Computed values

SnAuBa in No. 44 by DFT-r2SCAN -> ΔHf -0.81 eV atom⁻¹
ordered GaSe₀.₅S₀.₅ in No. 156 by vdW-DF-cx -> magnetic moment 0.00 μB/atom
Na₃SiTe₃ in No. 14 by DFT-HSE06 -> calculated smallest valence-to-conduction band separation at the same k-point 2.76 eV, calculated energy gap including spin-orbit interaction 2.66 eV
Cu2VO3(AsO4) in Cm by r2SCAN+U with independent particles and r2SCAN+U's gap, at 589 nm -> double refraction at 589 nm (if that is longer than the direct-gap wavelength) 0.195, index of refraction at λ = 589 nm (if hν is below the direct bandgap) 2.37
Zn₂Ag₃SbO₆ in No. 167 by Kwant, on bands from HSE06 with spin-orbit coupling -> forward-bias peak tunneling current -5 log₁₀ of A/cm², zero-bias specific tunnel resistance 2.9 log₁₀ of Ω cm², tunnelling current at a reverse bias of 0.3 V -0.7 log₁₀ of A/cm²
Ge3Se4 in C2/m by DFT-HSE06 -> calculated bandgap energy 0.00 eV
Ba7Tl3O2 in Cmmm by r2SCAN+rVV10, with independent particles -> thin-film extinction coefficient (k) at λ = 248 nm 1.65, index of refraction of the film at 248 nm 1.08
Pd₃Ge₂ in No. 63 by r2SCAN+rVV10 -> width of the spectral range with hyperbolic behavior 0.00 eV, C*ab 4, perceptual lightness L* 80, a* (redness/greenness) 0.00, color coordinate b* 4, minimum plasma energy over polarizations 4.45 eV
InScTe₃ in No. 62 by r2SCAN+rVV10 -> cell volume per atom 33.0 Å3/atom
Sn₄Ru(131) slab in No. 68 by DFT-PBEsol -> surface energy σ 0.78 J m⁻²
defect chalcopyrite zinc aluminum telluride by Boltzmann equation in r2SCAN+rVV10 -> κL,max/κL,min at 300 K (r2SCAN, BTE) 1.07, minimum over directions of the lattice thermal conductivity κl at 300 K from r2SCAN Boltzmann transport 6.11 W/m·K, average frequency-normalised phonon broadening at 300 K from r2SCAN including dispersion interactions 0.7 %, isotropic average of the lattice thermal conductivity tensor at 300 K (Boltzmann transport, r2SCAN meta-GGA) 6.25 W/m·K
Os₂La₃O₁₀ in No. 12 by DFT-r2SCAN -> crystallographic density Dx 8.04 g/cm^3, decomposition energy ΔEd (compound minus competing phases) -32 meV per atom, E_coh 6.30 eV atom⁻¹
Sc₄Ba₃O₉ in No. 148 by DFT-HSE06 -> calculated smallest valence-to-conduction band separation at the same k-point 5.38 eV, calculated energy gap including spin-orbit interaction 5.19 eV, crystallographic density Dx 5.33 g/cm^3, decomposition energy ΔEd (compound minus competing phases) -11 meV per atom
In₄Y₄O₁₁ in No. 1 by DD-r2SCANH with spin-orbit coupling -> calculated bandgap energy 2.92 eV
NiY₂Ge₆ in No. 38 by DFT-r2SCAN -> ratio of the second-largest to the largest principal plasma energy 0.90, solar absorptance of a flat surface 40 %, visible light transmission (VLT) at 10 nm film thickness 22 %, localized surface plasmon resonance quality factor −ε1/ε2 at 633 nm 0.03, reflectivity R(λ = 633 nm) 59 %, 633 nm reflectivity contrast between light polarizations 17 points
BiPr₂N in No. 129 by Meep, on r2SCAN+rVV10 -> wire-grid extinction ratio (ER) at λ = 365 nm 27.3 dB, optical transmission through the wire-grid polarizer (WGP) at 365 nm 66 %
B (boron) in No. 58 by Boltzmann equation in r2SCAN -> off-diagonal share of the lattice thermal conductivity at 300 K from r2SCAN Boltzmann transport 1.31 %, κL,max/κL,min at 300 K (r2SCAN, BTE) 2.22, minimum over directions of the lattice thermal conductivity κl at 300 K from r2SCAN Boltzmann transport 27.88 W/m·K, average phonon broadening relative to mode frequency at 300 K from the BTE with the r2SCAN functional 0.58 %, isotropic average of the lattice thermal conductivity tensor at 300 K (Boltzmann transport, r2SCAN meta-GGA) 42.98 W/m·K [experimental value: B (phase not stated): thermal conductivity 27 W/(m K) (near room temperature)]
HoFeCo in Imma, (112) surface by DFT-r2SCAN -> surface energy σ 1.79 J m⁻²
Sc₃PS₂(105) slab in No. 71 by DFT-r2SCAN -> surface energy σ 0.85 J m⁻²
Y₂BaSe₄ in No. 62 by r2SCAN+rVV10 -> calculated smallest valence-to-conduction band separation at the same k-point 1.73 eV
Ga₂SrTe₄(010) slab in No. 66 by r2SCAN+rVV10 -> surface energy σ 0.45 J m⁻²
Hf3ZrBN3 in Pm-3m by DFT-r2SCAN -> width of the spectral range with hyperbolic behavior 0.00 eV, C*ab 15, perceptual lightness L* 74, a* (redness/greenness) 4, color coordinate b* 14, minimum plasma energy over polarizations 5.67 eV
Ca₃Mg₂FeC₆O₁₈ in No. 2 by r2SCAN+U -> ΔHf -2.30 eV atom⁻¹
CuTi₂Si₂(001) slab in No. 12 by DFT-r2SCAN -> surface energy σ 1.99 J m⁻²